Within r²SCAN, NiRuBeSi (F-43m) is found to have a G-modulus of 101 GPa and a Young's modulus of elasticity of 265 GPa. Within r²SCAN, NbCu2Ga5 (I4/mmm) is found to have a G-modulus of 54 GPa and a Young's modulus of elasticity of 140 GPa. Within r2SCAN+rVV10, NaLiZnBr4 (I-4) is found to have a G-modulus of 4.9 GPa and a Young's modulus of elasticity of 13.4 GPa. Within r2SCAN+rVV10, α-Pb3V2O8 is found to have a G-modulus of 26.1 GPa and a Young's modulus of elasticity of 66.7 GPa.